Calculated properties

crystal  space group  case  theory  remark  result
IrAl5  Pmmm  +2.4% biaxial strain in the (010) plane  rev-vdW-DF2  -  DOS within ~0.2 eV of EF 0.360 states/eV per atom
B7N4P3  I-4m2  -  PBEsol  without LO-TO splitting  highest-frequency Γ mode without LO–TO splitting 1056 cm^-1
TiWNiAl  F-43m  -  optPBE-vdW  without LO-TO splitting  highest-frequency Γ mode without LO–TO splitting 299 cm^-1
LaO8V2Y  I-4m2  under 3 GPa  PBEsol  -  lowest ω_opt(Γ) (< 0 if imaginary) 47.06 cm^-1; average electronic part of the relative permittivity 4.345; directionally averaged long-wavelength refractive index 2.084; refractive index difference ne − no 0.210
Ag2Br4Pb  C2/m  -  MACE-MPA-0 (machine-learned potential)  doubtful: the cell is unstable against strain in DFT  bulk modulus B 14 GPa
ordered Ba0.25Ca0.75Se  P4/mmm  under 8 GPa  PBEsol  -  volume 24.8 Å^3/atom
Ba2LaNbO6  I4/m  -  r2SCAN  without LO-TO splitting  highest-frequency Γ mode without LO–TO splitting 768 cm^-1
Cu2GeZr  Fm-3m  -  PET-OMAD-S (machine-learned potential)  -  formation energy -0.18 eV/atom